DFT results

## InBrF2(001) surface in P4_2/mnm
G0W0@r2SCAN, with the vacuum from r2SCAN results
ionization energy (G0W0): 9.76 eV
EA (G0W0): 5.32 eV

## trirutile-type Al2TeO6(101) surface
band alignment in G0W0 (on r2SCAN's bands) results
remark: about 1.1 eV more on a face of like energy
ionization energy (G0W0): 8.99 eV
G0W0 electron affinity of the most stable surface: 3.64 eV

## Al2LiSbTe2(100) surface in I-4m2
band alignment in G0W0 (on r2SCAN's bands) results
ionization energy (G0W0): 6.23 eV
EA (G0W0): 3.75 eV

## ordered Cs0.5K0.5Se(011) surface in Pmc2_1
band alignment in G0W0 (on r2SCAN's bands) results
ionization energy (G0W0): 3.58 eV
G0W0 electron affinity of the most stable surface: 0.44 eV